Simulation summary

Lu$_{4}$Bi$_{3}$ (space group I$\bar{4}$3d) by r2SCAN+rVV10 -> largest site-resolved magnetic moment 0.34 μB, μ_0M_s 0.17 T, magnitude of the spin polarisation of the Fermi-level density of states 5 %, energy of the lowest non-ferromagnetic order relative to the ferromagnetic state 25 meV per magnetic atom
VGe$_{2}$ (vanadium digermanide) (space group P6$_{2}$22) by r2SCAN -> largest site-resolved magnetic moment 0.44 μB, μ_0M_s 0.11 T, magnitude of the spin polarisation of the Fermi-level density of states 34 %, energy of the lowest non-ferromagnetic order relative to the ferromagnetic state 8 meV per magnetic atom
CaCuO$_{2}$ (space group Cmcm) by r2SCAN+U -> largest site-resolved magnetic moment 0.59 μB, μ_0M_s 0.00 T, energy of the lowest non-ferromagnetic order relative to the ferromagnetic state -152 meV per magnetic atom; vs expt.: CaCuO2 (P4/mmm): ordered moment = 0.51 μB (for Cu)
Ag$_{4}$Mn$_{3}$O$_{8}$ (space group R$\bar{3}$m) by r2SCAN+U -> largest site-resolved magnetic moment 2.67 μB, μ_0M_s 0.00 T, energy of the lowest non-ferromagnetic order relative to the ferromagnetic state -2 meV per magnetic atom
Cr$_{2}$TiO$_{5}$ (space group C2/c) by r2SCAN+U -> largest site-resolved magnetic moment 2.36 μB, μ_0M_s 0.00 T, energy of the lowest non-ferromagnetic order relative to the ferromagnetic state -23 meV per magnetic atom
SrBiCoTiO$_{6}$ (space group P4mm) by r2SCAN -> largest site-resolved magnetic moment 2.62 μB, μ_0M_s 0.00 T, energy of the lowest non-ferromagnetic order relative to the ferromagnetic state -299 meV per magnetic atom
Mn$_{2}$OsGa (space group F$\bar{4}$3m) by OFR2 -> largest site-resolved magnetic moment 2.90 μB, μ_0M_s 0.23 T, magnitude of the spin polarisation of the Fermi-level density of states 96 %, energy of the lowest non-ferromagnetic order relative to the ferromagnetic state -92 meV per magnetic atom
LiVS2 (space group P-3m1) by r2SCANh (remark: the magnetic order is undecided) -> largest site-resolved magnetic moment 1.69 μB, μ_0M_s 0.00 T, energy of the lowest non-ferromagnetic order relative to the ferromagnetic state -13 meV per magnetic atom
Mn3Fe4Co8Ni (space group Pm-3m) by r2SCAN -> largest site-resolved magnetic moment 3.25 μB, μ_0M_s 2.25 T, magnitude of the spin polarisation of the Fermi-level density of states 17 %, energy of the lowest non-ferromagnetic order relative to the ferromagnetic state 256 meV per magnetic atom
CuMg(SO4)2 (space group P21/c) by r2SCAN+U -> largest site-resolved magnetic moment 0.75 μB, μ_0M_s 0.00 T, energy of the lowest non-ferromagnetic order relative to the ferromagnetic state -7 meV per magnetic atom
τ-Ti$_{2}$Co$_{21}$B$_{6}$ by r2SCAN (remark: the magnetic order is undecided) -> largest site-resolved magnetic moment 2.11 μB, μ_0M_s 1.06 T, magnitude of the spin polarisation of the Fermi-level density of states 42 %
Fe$_{2}$Al$_{3}$Te$_{2}$ (space group P2/m) by r2SCAN -> largest site-resolved magnetic moment 2.30 μB, μ_0M_s 0.00 T, magnitude of the spin polarisation of the Fermi-level density of states 0.00 %, energy of the lowest non-ferromagnetic order relative to the ferromagnetic state -8 meV per magnetic atom
NiZr(BO$_{3}$)$_{2}$ (space group R$\bar{3}$) by r2SCAN+U -> largest site-resolved magnetic moment 1.74 μB, μ_0M_s 0.00 T, energy of the lowest non-ferromagnetic order relative to the ferromagnetic state -1 meV per magnetic atom
FeZn$_{7}$ (space group Fm$\bar{3}$m) by r2SCAN -> largest site-resolved magnetic moment 2.75 μB, μ_0M_s 0.27 T, magnitude of the spin polarisation of the Fermi-level density of states 0.00 %, energy of the lowest non-ferromagnetic order relative to the ferromagnetic state 11 meV per magnetic atom
Ba$_{2}$Pb$_{2}$Mn$_{3}$O$_{10}$ (space group Cmce) by r2SCAN+U (remark: the magnetic order is undecided) -> largest site-resolved magnetic moment 2.55 μB, μ_0M_s 0.15 T, energy of the lowest non-ferromagnetic order relative to the ferromagnetic state -8 meV per magnetic atom
CaFeScO$_{4}$ (space group P2$_{1}$/m) by r2SCAN+U -> largest site-resolved magnetic moment 4.00 μB, μ_0M_s 0.00 T, energy of the lowest non-ferromagnetic order relative to the ferromagnetic state -52 meV per magnetic atom